Au1 Ga1 Hg1 Y1 (F-43m, No. 216) (fixed MgYAuGa cell) was studied in HSE06, where its computed bandgap energy equals 0.00 eV.
Within r²SCAN, Co3 Ga3 Hf2 Ni3 Zr1 (Imm2, No. 44) is found to have a computed bandgap energy of 0.00 eV.